First-principles data

| formula | space group | system | theory | surface energy γ [J m-2] |
|---|---|---|---|---|
| Ti3GaB8 | P6/mmm, #191 | (10-12) facet | r2SCAN | 2.59 |
| α-GeTe | R3m | (01-12) surface | r²SCAN+rVV10 | 0.37 |
| MgB10H8 | C2/c, #15 | (110) facet | r2SCAN | 0.43 |
| PdS2O7 | I4/m, #87 | (310) facet | r²SCAN+rVV10 | 0.11 |